{"compound": "a-Al10.2Ti9.5Zr8.8Hf6.7O65", "method": "r2SCAN+rVV10", "remark": "a learned potential made the glass", "ε∞": 4.34, "static permittivity εs": 19.4}
{"compound": "a-Al24.8Mg6.9B5.7Si3.3O59.3", "method": "r2SCAN+rVV10", "remark": "a learned potential made the glass", "ε∞": 2.65, "static permittivity εs": 7.51}